First-principles data

Q: What does DFT-r2SCAN give for MnSrAsF [P4/nmm, tetragonal]?
A: The VB1–VB2 splitting at the VBM is 0.00 eV, the smallest splitting between the lowest and next conduction bands near the conduction band minimum is 0.00 eV and the minimum VB1–VB2 splitting over states near the VBM is 0.00 eV.

Task: estimate the DFT-r2SCAN result for CaB2O3F2 [P31m, trigonal].
Answer: frequency of the strongest IR mode between 770 and 1250 cm⁻¹ 1029 cm-1, band strength A of the most intense infrared absorption within 770–1250 cm⁻¹ 3071 km/mol per formula unit and total IR intensity per unit volume between 770 and 1250 cm⁻¹ 62.98 km/mol per Å³